## monoclinic ordered Si₀.₅Ge₂.₅N₄ in Pm, No. 6
PET-OMAD-S (machine-learned potential) results
volume: 12.0 Å³/atom

## trigonal ordered In₀.₂₅Ga₀.₇₅Te₀.₂₅Se₀.₇₅ in P3m1, No. 156, +2% (0001) biaxial strain
PBE+D3(BJ) results
volume: 27.6 Å³/atom